Simulation summary

## lanthanum gold antimonide (La₃Au₃Sb₄) (No. 220)
the study of doping limits (r²SCAN, against HSE06's band edges) results
n-type doping limit below the conduction band minimum: -0.28 eV
E_pin(p-type) − E_VBM: -0.36 eV